{"compound": "YSbV2O8", "space_group": "P2", "method": "PBEsol", "compression modulus [GPa]": 51}
{"compound": "MgPt4PdSb", "space_group": "P4/mmm", "method": "HSE06", "compression modulus [GPa]": 181}
{"compound": "RhIn2", "space_group": "Cmc21", "method": "PBEsol", "compression modulus [GPa]": 95}
{"compound": "LuScTa2O8", "space_group": "C2", "method": "PBEsol", "compression modulus [GPa]": 173}
{"compound": "BaPd2Al", "space_group": "Pmmn", "method": "PBEsol", "compression modulus [GPa]": 56}
{"compound": "RuRhP", "space_group": "F-43m", "method": "PBEsol", "compression modulus [GPa]": 263}
{"compound": "Pb3Bi2Te6", "space_group": "R-3m", "method": "rVV10", "compression modulus [GPa]": 37}
{"compound": "Co6SiGe2", "space_group": "P-62m", "method": "PBEsol", "compression modulus [GPa]": 205}
{"compound": "TaMo2N3", "space_group": "R32", "method": "HSE06", "compression modulus [GPa]": 384}
{"compound": "YSc2InN", "space_group": "P4/mmm", "method": "HSE12", "compression modulus [GPa]": 108}
{"compound": "Rb2CdZnF6", "space_group": "Fm-3m", "method": "PBEsol", "compression modulus [GPa]": 70}
{"compound": "Hf3SSe4Te", "space_group": "P3m1", "method": "rVV10", "compression modulus [GPa]": 34}